Computed values

We ran DFT (PBEsol) on MnZnP2O7 (C2) and found that its mean Mn-site bond distance (CN = 5) is 2.159 Å.